Computed values

Crystal  System  Theory  Remark  +7/+6 CTL referenced to the VBM of amorphous InGaZnO4 [eV]  +4/+3 CTL referenced to the VBM of amorphous InGaZnO4 [eV]
N substituting for O near the a-SiO2/a-InGaZnO4 interface  1.3 Å from interface 1 on the amorphous InGaZnO4 side  HSE06  one site in one model; a metastable level; the glass itself may hold the carrier; includes a wider rearrangement of the stack; an unsure charge correction; its depth differs with its charge; this method missed its lab check  1.93  1.70